First-principles data

InGaZnO<sub>4</sub> in a low-density amorphous state at 5.53 g/cm³, O atom (bonded to 2 In and 1 Ga; 3.11 Å from the defect) at interstitial H (charge -1; as a hydroxyl; nearest metals In at 2.5 Å, In at 2.7 Å, Zn at 2.7 Å, In at 2.7 Å and In at 2.9 Å) / r2SCAN meta-GGA (remark: such values missed their lab check; a learned potential made the glass; metals trap two of the electrons, and in HSE06 such forms are almost never as stable as charge +1; includes a lasting rearrangement of the glass) / quadrupole coupling C_Q of ¹⁷O: 5.27 MHz / field-gradient asymmetry η: 0.63